Computed values

Cs₄ZnSbCl₃ (space group P4/nmm, no. 129) / r2SCAN+rVV10 / ΔE_f -1.68 eV per atom